Task: estimate the GGA-PBEsol result for CuPt-ordered GaSb0.5As0.5.
Answer: heat of formation -0.18 eV/atom

Q: What does r²SCAN give for a free-standing 2D crystal of WSeTe (2L, parallel, top-layer Te over bottom-layer W) (remark: doubtful)?
A: The electron affinity is 4.65 eV.

Task: estimate the PET-OMAD-S (machine-learned potential) result for Hg2MgZnSe2Te2 (space group Pmm2) (1 + 1 superlattice).
Answer: compression modulus 46 GPa

Q: What does revPBE give for ordered Al0.5Ga0.5P (space group P-4m2, #115) ((2,2) superlattice) (remark: doubtful)?
A: The electron effective mass is 0.34 m_e.

Q: What does PBEsol+D3(BJ) give for a free-standing 2D crystal of ordered In0.5Ga0.5S (remark: doubtful)?
A: The ionization potential is 6.44 eV.

Task: estimate the MACE-MPA-0 (machine-learned potential) result for InBAl2Sb2AsP (space group Pmm2, #25) ((1,1) superlattice).
Answer: average volume per atom 24.2 A^3/atom

Task: estimate the PBEsol+D3(BJ) result for a free-standing 2D crystal of SnZnTe2 (bilayer, parallel stacking, Te above a hollow site) (remark: doubtful).
Answer: electron affinity 5.36 eV

Task: estimate the GGA-PBE result for ordered PtGe0.5Si0.5 (space group Pmn2_1, #31) (remark: doubtful: it includes the strain energy of another functional's geometry).
Answer: heat of formation -0.56 eV/atom

Task: estimate the GGA-PBEsol result for a free-standing 2D crystal of HfSTe (bilayer, one layer rotated by 180°, Te directly above Hf) (remark: doubtful).
Answer: work function 4.95 eV

Q: What does r2SCAN+SOC give for a free-standing 2D crystal of ScGe2SbS5 (remark: doubtful)?
A: The ionization potential is 6.48 eV.

Q: What does r2SCAN+D3(BJ)+SOC give for a free-standing 2D crystal of WSSe (2L, parallel, top-layer S over bottom-layer W)?
A: The calculated bandgap energy is 1.02 eV.

Q: What does SCAN give for NbN (space group I41md) (remark: doubtful: it includes the strain energy of another functional's geometry)?
A: The heat of formation is -1.33 eV/atom.
In the lab, NbN (hexagonal) shows a formation enthalpy of -55.9 kcal/mol (298 K).

Task: estimate the r²SCAN result for TiRu2Al (space group P4/mmm, #123) (remark: doubtful: the average over energy may be far from the value at the Fermi level itself, and can even change the other way).
Answer: D(E) averaged from about 0.4 eV below to about 0.4 eV above E_F 0.532 states/eV per atom

Q: What does WC give for a free-standing 2D crystal of TiSe2 (bilayer, parallel stacking, Se over Se)?
A: The ionization potential is 5.97 eV.

Q: What does rev-vdW-DF2 give for a free-standing 2D crystal of ordered GaTe0.5Se0.5 (2L, parallel, top-layer Te over bottom-layer Ga) (remark: doubtful)?
A: The ionization potential is 5.68 eV.

Task: estimate the GGA-PBEsol result for Co2PtCu (space group P2/m).
Answer: D(E) averaged from about 0.4 eV below to about 0.4 eV above E_F 1.209 states/eV per atom, spin polarization around the Fermi energy -65.07 % and maximum atom-resolved spin moment 1.780 μ_B